Task: estimate the rev-vdW-DF2 result for the Mo(C2H5)I3 + H → MoI3 + C2H6 reaction with all species adsorbed on Mo(110) (remark: further bonds break past the saddle).
Answer: breaking Mo-C bond distance at the TS 2.31 Å, d(C–H) at the transition state for the incipient bond 1.44 Å, ν‡ (magnitude of the imaginary frequency, fixed slab) 708 1/cm, q_ads(TS), net Bader charge -0.96 e and zero-point energy correction to the forward activation energy 0.00 eV